Computed values

A free-standing [100] nanowire (d = 0.75 nm) of Mo (Im$\bar{3}$m) (periodic cell containing 9 atoms) was studied in PBEsol on rescaled r2SCAN geometries (remark: this method missed its lab check on elements' work functions), where its work function equals 4.07 eV. the gas-phase reaction cyclo[CH2CH2CH2CH2CH2CH2CHCH] → cyclo[CH2CH2CH2CH2CHCHCHCH] + H2 was studied in optB88-vdW//PBE0-D3(BJ) (remark: the same calculation in ωB97M-V missed its lab check on main-group barriers), where its ΔH‡(298 K), single step equals 225.2 kJ mol⁻¹. Within transition-state theory on r2SCAN+rVV10, the reaction Al (adatom) + Ga (top layer) → Al (top layer) + Ga (adatom) (an adatom's exchange into the top layer) on clean (10$\bar{1}$0) surface of GaN (1.32 nm² supercell) (remark: not checked against measurements) is found to have a log10 of the rate constant in s⁻¹ at 700 °C of 7.1, a log10 of the rate constant in s⁻¹ at 900 °C of 8.1 and a log10 of the rate constant in s⁻¹ at 1100 °C of 8.8. Within ωB97M-V/SMD//B3LYP-D4 with 12 explicit outer waters and a learned potential's vibrations, the aqueous conversion of [WO(HO2)(O2)2(H2O)]⁻ (pentagonal bipyramidal, singlet, ligand bound by 5 O, protonated at O) to [WO(H2O2)(O2)2(OH)]⁻ (pentagonal bipyramidal, singlet, ligand bound by 4 O and 1 OH, protonated at O and coordinated O) (balanced by liquid water; ligand, in any protonation state: peroxide) (remark: not checked against measurements; unsure by about 10 kJ/mol) is found to have a Gibbs energy change under standard-state conditions at 25 °C of 8.0 kJ mol⁻¹. Oxygen vacancies in monoclinic HfO$_{2}$ (P2$_{1}$/c) (3-fold O site, q = +2, no phonon-carrier scattering, isotropic average) was studied in HSE06 (partly with r2SCAN force constants) + T-matrix and Boltzmann transport (remark: the same calculation in r2SCAN missed its lab check on dopants that give free carriers; the defect's scattering is probably a little low; the host's anharmonic force constants fit less well than usual; a lower structure may have been missed; this charge state may not be the stable one), where its κ$_{L}$ at room temperature with 1 × 10¹⁷ defects/cm³ equals 13.1 W/(m·K), its lattice thermal conductivity at room temperature for a defect concentration of 1 × 10¹⁸ cm⁻³ equals 13.0 W/(m·K), its κ$_{ph}$ (T = 300 K, n$_{def}$ = 1 × 10¹⁹ cm⁻³) equals 12.7 W/(m·K), its lattice thermal conductivity at room temperature for a defect concentration of 1 × 10²⁰ cm⁻³ equals 10.7 W/(m·K) and its κ$_{L}$ at room temperature with 1 × 10²¹ defects/cm³ equals 5.90 W/(m·K). Within CCSD(T)//ωB97X-D3(BJ), the gas-phase dissociative electron attachment e⁻ + NiPr2 → NiPr⁻ + iPr (parent molecule: diisopropylaminyl radical) (remark: not checked against measurements) is found to have a 0 K thermochemical threshold energy of 2.80 eV. Within r2SCAN on r2SCAN+rVV10 geometries, a surface Ta atom (bonded to 14 Ta; 2.2 Å below the surface's top heavy atom; one of 16 alike) of pristine Ta(110) is found to have a Bader charge on Ta in the ground state of 0.13 e and a final-state partial charge on Ta from Bader analysis, including the charge of the core hole of -0.78 e. Within B2GP-PLYP-D3(BJ)//ωB97X-D3(BJ), gaseous Ta(SH)2 (name: bis(sulfanyl)tantalum) (remark: a ground state's spin is unsure; spin-contaminated) is found to have a quartet-state electronic energy with respect to the doublet state of 0.07 eV. Within rev-vdW-DF2, CH$_{2}$CC* on W(110) is found to have a Bader charge on the adsorbate (net) of -1.49 e, a ΔΦ$_{ads}$ at an area of 1.14 nm² per adsorbate of -0.11 eV and a highest adsorbate normal-mode frequency (harmonic approximation) of 3070 cm^-1. a two-atom system of uncharged B and S in free space (lowest state found, E(AB) − E(A) − E(B)) was studied in scalar-relativistic Hartree-Fock (remark: not checked against measurements), where its interatomic potential at 0.3 Å equals 886.5 eV, its interatomic potential at 0.35 Å equals 618.9 eV, its interatomic potential at 0.4 Å equals 441.6 eV, its interatomic potential at 0.45 Å equals 322.6 eV, its interatomic potential at 0.5 Å equals 241.3 eV and its interatomic potential at 0.6 Å equals 145.0 eV. the aqueous cleavage of the Zn-O bond of Zn(OH)(H2O)2-OSn(OH)3 (a cluster model of an oxide of In, Ga, Zn or Sn, such as IGZO or ITO) by H2O2 (keeping its O-O bond) (pathway with the entering group first bound to the metal, at 1 M etchant with 3 more explicit waters) was studied in r2SCAN-D4/SMD//B3LYP-D4 (remark: this method missed its lab check; includes the metal's uptake of water; the metal may hold too few waters; forms with a further bridge, which can be much lower, were left out), where its Gibbs free energy of the reactant complex relative to the separated reactants at 25 °C equals -79.0 kJ mol⁻¹, its Gibbs free energy of the first transition state (Zn-O bond formation) relative to the separated reactants at 25 °C equals -62.5 kJ mol⁻¹, its Gibbs free energy of the intermediate (bond intact, new non-water ligand on the metal) relative to the separated reactants at 25 °C equals -69.0 kJ mol⁻¹, its Gibbs energy of the second transition state relative to the separated reactants (2 Zn-O bonds break, 25 °C) equals -56.7 kJ/mol and its Gibbs free energy of the product complex relative to the separated reactants at 25 °C equals -61.0 kJ mol⁻¹. the dissociative (e,2e) ionization of gas-phase WO$_{2}$(OH) to OH⁺ and neutral WO$_{2}$ was studied in ωB97M-V//ωB97X-D3(BJ) (remark: not checked against measurements; spin-contaminated), where its 0 K thermochemical threshold energy equals 18.30 eV. C$_{6}$H$_{6}$(ads) on TiSi$_{2}$(111) (C54 phase, Si termination) with a precoverage of 17.6 Si/nm² (supercell area of 1.82 nm²) was studied in rev-vdW-DF2 (remark: this method missed its lab check on clean surfaces; the layer is metastable; the clean surface's cell may differ in width), where its change in E$_{ads}$ with respect to the pristine surface (positive = less strongly bound) equals 0.02 eV. the gas-phase dissociation MoCl2(OEt)⁻ → MoCl(OEt)⁻ + Cl was studied in ωB97M-V//ωB97X-D3(BJ) (remark: not checked against measurements), where its D(0 K) equals 4.55 eV. the reaction Rh(C2H4)2Cp(g) + 5 (CH3)2NNH2(g) → Rh(s) + 5 CH3NCH2(g) + 2 C2H4(g) + 5 HCN(g) + 15/2 H2(g) was studied in rev-vdW-DF2 (remark: this method missed its lab check, putting depositions too far uphill), where its ΔE$_{elec}$ of reaction equals 8.94 eV, its reaction free energy at 200 °C with each gas at 1 bar equals -2.92 eV, its reaction free energy at 300 °C with each gas at 1 bar equals -4.90 eV and its reaction free energy at 400 °C with each gas at 1 bar equals -6.90 eV. A vacancy of Hf next to a vacancy of O in HfZrO4 (Pc) (polar orthorhombic phase, Hf and Zr in alternate (001) planes, charge -3, spin 1/2, on the O site with 2 Hf and 1 Zr at a mean 2.11 Å, about C1 symmetry, nucleus: Zr with 6 O at 2.02 to 2.28 Å, with the most spin) was studied in PBEsol on HSE06 geometries, where its atomic spin population (Voronoi partitioning) equals 0.350 electrons.